Simulation summary

rev-vdW-DF2 gives CHC(C)C(ads) → CHCC(ads) + C(ads) on Ru(10-15) (remark: this method missed its lab check) an activation energy from the adsorbed reactant of 0.61 eV.
RPBE//rev-vdW-DF2 gives the reaction Mo(CH3C(CH2)(CH3)N)((CH3)3CN)Cl2* → Mo((CH3)3CN)Cl2* + CH3C(CH2)(CH3)N* on Mo(110) (remark: the barrier may be far too high, as the path may not begin at the reactant's lowest pose; further bonds break past the saddle) an activation energy from the adsorbed reactant of 0.45 eV.